Ge5Si [No. 156], (11-20)-plane biaxial strain: +0.75%
functional: PBEsol
strain normal to the (11-20) plane: -0.341 %